{"formula": "the reaction AlH(acac)* → AlH* + acac* on Rh(111)", "case": "acac: acetylacetonate", "xc": "rev-vdW-DF2", "r(Al···O) of the scissile bond in the transition structure [angstrom]": 2.82, "magnitude of the TS imaginary frequency with the slab atoms held fixed [1/cm]": 95, "net QTAIM charge on the adsorbate in the transition state [e]": 0.42, "ZPE difference between transition state and initial state [eV]": -0.09}
{"formula": "reaction Al(C2H5)2(dmap)* → Al(C2H5)2* + dmap* on Al/Ni-terminated NiAl(110)", "case": "dmap: 1-dimethylamino-2-propoxide", "xc": "rev-vdW-DF2", "r(Al···O) of the scissile bond in the transition structure [angstrom]": 3.08, "magnitude of the TS imaginary frequency with the slab atoms held fixed [1/cm]": 55, "net QTAIM charge on the adsorbate in the transition state [e]": -0.43, "ZPE difference between transition state and initial state [eV]": -0.01}
{"formula": "the reaction Al(CH3CH(CH2)CH3)2(CH3CH(CH3)O)* → Al(CH3CH(CH2)CH3)2* + CH3CH(CH3)O* on Al-terminated Al3Ti(110)", "xc": "rev-vdW-DF2", "r(Al···O) of the scissile bond in the transition structure [angstrom]": 3.14, "magnitude of the TS imaginary frequency with the slab atoms held fixed [1/cm]": 91, "net QTAIM charge on the adsorbate in the transition state [e]": -1.35, "ZPE difference between transition state and initial state [eV]": -0.02}
{"formula": "surface reaction Al(acac)(CH3)2(ads) → Al(CH3)2(ads) + acac(ads) on IrAl(110) with Al/Ir termination", "case": "acac: acetylacetonate", "xc": "rev-vdW-DF2", "remark": "the saddle has no imaginary mode on a rigid slab; the barrier may be far too high, as the path may not begin at the reactant's lowest pose; DFT didn't follow the whole path", "r(Al···O) of the scissile bond in the transition structure [angstrom]": 2.60, "net QTAIM charge on the adsorbate in the transition state [e]": -0.57, "ZPE difference between transition state and initial state [eV]": -0.07}